First-principles data

crystal & space group & case & method & remark & result \\
\hline
BiAlO3 & Pnma & (100) surface, 8.1 Å film & r2SCAN & - & mean nearest-neighbour distance 1.941 angstrom; geometric slab thickness excluding atomic radii 7.432 angstrom; minimum interatomic distance 1.807 angstrom \\
orthorhombic BeFr$_2$Se$_2$ & Ibam & Al at the Be position, 1 out of 6 & r2SCAN+D3(BJ) & - & substitutional energy 1.13 eV \\
rhombohedral In$_4$PSb$_3$(11-20) & R3m & 6.7 Å thin film & r2SCAN+D3(BJ) & - & VBM depth below vacuum 4.96 eV \\
In2Ga2SSe3 & P3m1 & neutral In vacancy (next to 1 In and 3 Se), 32-atom cell & LDA & doubtful: the moment doesn't fit the electron count, so bands are partly filled on this k-mesh & total magnetic moment per cell 0.778 μB; maximum site-projected spin moment 0.263 μB \\
CdHg3STe3 & Pmm2 & Ga substituting for Cd, 1 in 4 & r2SCAN & - & substitutional energy 0.66 eV \\
tetragonal CrMo$_3$ & P4/mmm & W at the Mo position (14-fold site), 1 out of 24 & r2SCAN & - & density of states N(E) averaged over approximately E$_F$ ± 0.4 eV 0.644 states/eV per atom \\
orthorhombic Sc$_5$AsSe$_4$ & Immm & neutral As antisite on the Se site (site 1 of 2), calculated in a cell of 30 atoms & r2SCAN+SOC & - & density of states N(E) averaged over approximately E$_F$ ± 0.4 eV 0.527 states/eV per atom \\
tetragonal Bi$_4$Hf$_5$ & I4/m & - & r2SCAN & - & density of states N(E) averaged over approximately E$_F$ ± 0.4 eV 0.872 states/eV per atom \\
VO & - & (11-20) film, about 9 Å thick & rMS-RPBEl & doubtful: the cells may be in different spin or electronic states, so their differences needn't come from the stated change & vacuum work function 2.78 eV \\
tetragonal Au$_2$Pd$_5$Fe & I4/mmm & - & TM & - & density of states N(E) averaged over approximately E$_F$ ± 0.4 eV 1.044 states/eV per atom; maximum site-projected spin moment 3.387 μB \\
rhombohedral Pt$_4$Yb$_3$ & R-3 & neutral Pt vacancy (site 2 of 3), 28-atom cell, Yb-rich growth conditions & TPSS & doubtful: it includes the strain energy of another functional's geometry & defect formation enthalpy ΔH$_f$ -0.39 eV \\
orthorhombic Ga$_2$BaSe$_4$ & Cccm & P at the Se position (site 1 of 2), 1 out of 16 & PBEsol+D3 & - & calculated widest DOS gap near the Fermi level E$_F$ 1.270 eV; calculated E$_{LUMO}$ − E$_{HOMO}$ 0.038 eV \\
Cr23C6 & Fm-3m & - & MS0 & - & density of states N(E) averaged over approximately E$_F$ ± 0.4 eV 0.745 states/eV per atom \\
hexagonal AlAuHf & P-6m2 & - & PET-OMat-S (machine-learned potential) & - & incompressibility 127 GPa \\
rhombohedral ZnCuNiY(11-20) & R3m & 8.3 Å thin film & PET-OMat-S (machine-learned potential) & - & surface energy per unit area 1.32 J/m^2 \\
monoclinic CdCu$_2$GeSSe$_3$ & Cm & - & PET-OMat-S (machine-learned potential) & - & minimum optical phonon frequency ω$_{min}$ at the Γ point (imaginary modes negative) 45.43 1/cm \\
cubic ZnFe$_4$W & F-43m & Mn at the Fe position, 1 out of 16 & HSE06 & doubtful: it includes the strain energy of another functional's geometry & substitutional energy 1.05 eV \\
orthorhombic Ga$_2$PdY & Cmcm & Cd at the Ga position, 1 out of 16 & HSE06 & - & density of states N(E) averaged over approximately E$_F$ ± 0.4 eV 0.366 states/eV per atom \\
monoclinic TaLa$_2$KO$_6$ & C2/m & neutral K vacancy, 40-atom supercell, referenced to the pure elements & HSE06 & doubtful: it includes the strain energy of another functional's geometry & defect formation enthalpy ΔH$_f$ 4.49 eV \\
tetragonal Ni$_3$Pd$_3$FeCo & P4mm & - & r2SCAN & - & unit cell dimension a 3.734 angstrom; c-axis lattice parameter 7.211 angstrom; mass per unit volume 10.08 g/cm³; mean nearest-neighbour distance 2.517 angstrom; mean nearest-neighbour (NN) distance of cobalt for a coordination number of 12 2.568 angstrom \\
rhombohedral ZnCd$_4$Se$_2$Te$_3$(11-20) & R3m & 4.4 Å thin film & HSE06 & - & VBM depth below vacuum 6.06 eV \\
tetragonal Ni$_5$Pt$_2$Fe$_3$ & P4/mmm & - & PBEsol & - & unit cell dimension a 2.579 angstrom; c-axis lattice parameter 17.66 angstrom \\
MgCdSSe & P4/mmm & (110) surface, 16.3 Å film & r2SCAN & - & surface energy per unit area 0.29 J/m^2 \\
monoclinic HfCs$_2$Cl$_4$Br$_2$(100) & C2/m & 19.1 Å thin film & HSE06 & - & VBM depth below vacuum 6.94 eV \\